Calculated properties

* scheelite calcium tungsten oxide: r²SCAN onset of strong absorption (10 per μm) 4.923 eV, reflectance at 589 nm 12.91 %, refractive index at 589 nm 2.122, extinction coefficient at 589 nm 0.000, refractive index at 193 nm 2.044 [measured: refractive index 1.92 (scheelite, at 589 nm, mean index)]
* As2BaNb2O9 in I4/mmm: rev-vdW-DF2 onset of strong absorption (10 per μm) 2.851 eV, reflectance at 589 nm 25.15 %, refractive index at 589 nm 3.012, extinction coefficient at 589 nm 0.035, refractive index at 193 nm 1.858, extinction coefficient at 193 nm 1.429
* 2H-CuO2Y in P63/mmc, -4.5% equibiaxial strain in (0001): evGW0@r2SCAN onset of strong absorption (10 per μm) 4.414 eV, reflectance at 589 nm 12.51 %, refractive index at 589 nm 2.095, extinction coefficient at 589 nm 0.000, refractive index at 193 nm 1.773, extinction coefficient at 193 nm 0.712
* AgAsLi2S3Se in Cm: HSEsol onset of strong absorption (10 per μm) 2.609 eV, reflectance at 589 nm 23.45 %, refractive index at 589 nm 2.878, extinction coefficient at 589 nm 0.000, refractive index at 193 nm 1.844, extinction coefficient at 193 nm 0.997
* AuBSe2 in I-42d: AM05 onset of strong absorption (10 per μm) 1.800 eV, reflectance at 589 nm 44.51 %, refractive index at 589 nm 4.465, extinction coefficient at 589 nm 1.523, refractive index at 193 nm 2.365, extinction coefficient at 193 nm 1.837
* MgAg2F8 in I422: LC-ωPBE onset of strong absorption (10 per μm) 9.251 eV, reflectance at 589 nm 4.131 %, refractive index at 589 nm 1.510, extinction coefficient at 589 nm 0.000, refractive index at 193 nm 1.625, extinction coefficient at 193 nm 0.000
* CsRbK2Sr4Bi4 in I4mm, +1.6% biaxial strain in the (001) plane: HSE onset of strong absorption (10 per μm) 2.084 eV, reflectance at 589 nm 29.06 %, refractive index at 589 nm 3.257, extinction coefficient at 589 nm 0.491, refractive index at 193 nm 0.987, extinction coefficient at 193 nm 1.182
* Li3AsO4 in P-43n, -1.5% biaxial strain in the (001) plane: LAK onset of strong absorption (10 per μm) 6.072 eV, reflectance at 589 nm 6.768 %, refractive index at 589 nm 1.703, extinction coefficient at 589 nm 0.000, refractive index at 193 nm 2.077, extinction coefficient at 193 nm 0.256
* copper cadmium gallium sulfide CuCd2GaS4 in Pmn21, at the lattice parameters of CuCd2GaSe4: GGA-PBEsol onset of strong absorption (10 per μm) 1.933 eV, reflectance at 589 nm 27.26 %, refractive index at 589 nm 3.028, refractive index at 193 nm 2.105, extinction coefficient at 193 nm 1.716
* lanthanum scandium aluminum oxide La2ScAlO6 in I4/m, at the lattice parameters of La2LuAlO6: r²SCAN onset of strong absorption (10 per μm) 4.915 eV, reflectance at 589 nm 13.96 %, refractive index at 589 nm 2.193, extinction coefficient at 589 nm 0.000, refractive index at 193 nm 2.545, extinction coefficient at 193 nm 0.891
* N (elemental nitrogen) in C2221, under 0.5 GPa pressure: r2SCAN+D4 onset of strong absorption (10 per μm) 8.846 eV, reflectance at 589 nm 2.930 %, refractive index at 589 nm 1.413, extinction coefficient at 589 nm 0.000, refractive index at 193 nm 1.548, extinction coefficient at 193 nm 0.000 [measured: N2 (solid) at ambient pressure: refractive index 1.22 (4 K)]
* Cs5AuO2Te in P4/mmm, +0.75% uniaxial strain along [001]: revTPSS onset of strong absorption (10 per μm) 2.801 eV, reflectance at 589 nm 13.76 %, refractive index at 589 nm 2.178, extinction coefficient at 589 nm 0.053, refractive index at 193 nm 1.445, extinction coefficient at 193 nm 0.967
* InNa4S8ScY2 in C2/m: Hartree-Fock onset of strong absorption (10 per μm) 9.710 eV, reflectance at 589 nm 8.222 %, refractive index at 589 nm 1.804, extinction coefficient at 589 nm 0.000, refractive index at 193 nm 1.966, extinction coefficient at 193 nm 0.000
* AgBa2F2LiTe2 in P-4m2: DD-RSH-CAM onset of strong absorption (10 per μm) 4.063 eV, reflectance at 589 nm 15.59 %, refractive index at 589 nm 2.305, extinction coefficient at 589 nm 0.000, refractive index at 193 nm 1.771, extinction coefficient at 193 nm 2.068
* sodium cadmium bromide Na2CdBr4 in Cmmm, -1.5% uniaxial deformation along [001]: Hartree-Fock onset of strong absorption (10 per μm) 11.47 eV, reflectance at 589 nm 4.036 %, refractive index at 589 nm 1.503, extinction coefficient at 589 nm 0.000, refractive index at 193 nm 1.571, extinction coefficient at 193 nm 0.000
* AgBr2Cl2LiTl2 in Pmm2, at the lattice parameters of Cs2LiAgBr2Cl2: GGA-PBEsol onset of strong absorption (10 per μm) 3.263 eV, reflectance at 589 nm 15.34 %, refractive index at 589 nm 2.288, extinction coefficient at 589 nm 0.000, refractive index at 193 nm 1.325, extinction coefficient at 193 nm 1.006
* Cd2S2SeZn in I4mm: r²SCAN onset of strong absorption (10 per μm) 2.636 eV, reflectance at 589 nm 29.57 %, refractive index at 589 nm 3.381, extinction coefficient at 589 nm 0.099, refractive index at 193 nm 1.544, extinction coefficient at 193 nm 1.998
* HSScSe in Cmc21, +3% equibiaxial strain in (010): r2SCAN+D3(BJ) onset of strong absorption (10 per μm) 2.550 eV, reflectance at 589 nm 23.23 %, refractive index at 589 nm 2.854, refractive index at 193 nm 1.708, extinction coefficient at 193 nm 1.038
* ordered SrMgSi0.5Ge0.5 in Pmc21, at the lattice parameters of Ba2Mg2SiGe: r²SCAN onset of strong absorption (10 per μm) 1.368 eV, reflectance at 589 nm 54.32 %, refractive index at 589 nm 4.829, extinction coefficient at 589 nm 2.883, refractive index at 193 nm 0.700, extinction coefficient at 193 nm 1.646
* NiN4H6O4 in C2/m, at 6 GPa: revPBE0 onset of strong absorption (10 per μm) 4.774 eV, reflectance at 589 nm 9.573 %, refractive index at 589 nm 1.896, extinction coefficient at 589 nm 0.000, refractive index at 193 nm 2.029, extinction coefficient at 193 nm 0.980
* rubidium silver zirconium selenide Rb2Ag2ZrSe4 in C222: r²SCAN onset of strong absorption (10 per μm) 2.907 eV, reflectance at 589 nm 19.73 %, refractive index at 589 nm 2.598, extinction coefficient at 589 nm 0.000, refractive index at 193 nm 1.933, extinction coefficient at 193 nm 1.101
* LaHfSbO6 in P312, +0.5% biaxial strain in the (11-20) plane: GGA-PBEsol onset of strong absorption (10 per μm) 4.236 eV, reflectance at 589 nm 13.18 %, refractive index at 589 nm 2.140, extinction coefficient at 589 nm 0.000, refractive index at 193 nm 2.674, extinction coefficient at 193 nm 0.720
* CsF6KTe in P312, +3.6% shear deformation between [0001] and [11-20]: BEEF-vdW onset of strong absorption (10 per μm) 4.320 eV, reflectance at 589 nm 5.167 %, refractive index at 589 nm 1.588, extinction coefficient at 589 nm 0.000, refractive index at 193 nm 1.779, extinction coefficient at 193 nm 0.083
* Tl4CdHgSi2Se8 in P-42m: evGW0@r2SCAN onset of strong absorption (10 per μm) 2.698 eV, reflectance at 589 nm 26.34 %, refractive index at 589 nm 3.109, refractive index at 193 nm 1.809, extinction coefficient at 193 nm 2.077
* Cs3SF in Pm-3m: DSH (remark: doubtful: the result may have an error that comes from the set-up or the analysis) onset of strong absorption (10 per μm) 4.417 eV, reflectance at 589 nm 8.695 %, refractive index at 589 nm 1.836, refractive index at 193 nm 1.046, extinction coefficient at 193 nm 0.795
* SbP3 in R3: GGA-PBEsol onset of strong absorption (10 per μm) 0.817 eV, reflectance at 589 nm 55.87 %, refractive index at 589 nm 3.597, extinction coefficient at 589 nm 3.386, refractive index at 193 nm 1.142, extinction coefficient at 193 nm 2.561
* BBrH5P in Cmc21: rev-vdW-DF2 onset of strong absorption (10 per μm) 5.019 eV, reflectance at 589 nm 9.336 %, refractive index at 589 nm 1.880, extinction coefficient at 589 nm 0.000, refractive index at 193 nm 2.560, extinction coefficient at 193 nm 0.422
* AgBC4N4 (silver tetracyanoborate) in P-43m, (001) in-plane biaxial strain of +1.6%, no out-of-plane cell relaxation: HSE onset of strong absorption (10 per μm) 6.228 eV, reflectance at 589 nm 4.384 %, refractive index at 589 nm 1.530, extinction coefficient at 589 nm 0.000, refractive index at 193 nm 1.966, extinction coefficient at 193 nm 0.415
* AlGaSSeTe in P1, -1% equibiaxial strain in (100): B3PW91 onset of strong absorption (10 per μm) 3.695 eV, reflectance at 589 nm 19.72 %, refractive index at 589 nm 2.597, extinction coefficient at 589 nm 0.000, refractive index at 193 nm 2.778, extinction coefficient at 193 nm 2.099
* potassium copper carbide KCuC2 in P4/mmm: r²SCAN onset of strong absorption (10 per μm) 2.229 eV, reflectance at 589 nm 21.05 %, refractive index at 589 nm 2.692, extinction coefficient at 589 nm 0.087, refractive index at 193 nm 1.494, extinction coefficient at 193 nm 0.343
* beta-tin(II) sulfide in Cmcm, -0.8% uniaxial deformation along [010]: TASK onset of strong absorption (10 per μm) 1.934 eV, reflectance at 589 nm 41.90 %, refractive index at 589 nm 4.455, extinction coefficient at 589 nm 0.954, refractive index at 193 nm 1.335, extinction coefficient at 193 nm 2.085 [measured: unstrained SnS (orthorhombic): refractive index 3.6 (single crystal, infrared, extrapolated to zero wavelength, excluding lattice and free-carrier parts, infrared reflection)]
* lanthanum lead iodide La2PbI2 in R-3m: evGW0@r2SCAN onset of strong absorption (10 per μm) 1.055 eV, reflectance at 589 nm 27.87 %, refractive index at 589 nm 2.608, extinction coefficient at 589 nm 1.202, refractive index at 193 nm 1.632, extinction coefficient at 193 nm 1.756